Compound & System & Method & Remark & Result \\
\hline
cluster of 6 Nb atoms on bare CoSi$_{2}$(111) ending in Si-Co-Si & most stable cluster geometry obtained, surface reaction not included & RPBE & the same calculation in r2SCAN+rVV10 missed its lab check; a larger cell may hold a lower, longer shape; rests on an intact structure that is metastable against reacting with the surface & detachment energy of one atom to an isolated adatom -0.71 eV; energy to split into supported clusters of 4 and 2 atoms 0.38 eV; energy to split into supported clusters of 3 and 3 atoms -0.67 eV \\
Co_5 adsorbed on Cl-covered α-cristobalite SiO$_{2}$(101) (4.9 Cl/nm²) & most stable cluster geometry obtained, surface reaction not included & r2SCAN+rVV10 & this method missed its lab check; an atom lies within the surface; may include a change of the surface itself; includes the cost of raising sunken adatoms to the surface; rests on an intact structure that is metastable against reacting with the surface; the heaped form may be barely stable, or a saddle & detachment energy of one atom to an isolated adatom 2.50 eV \\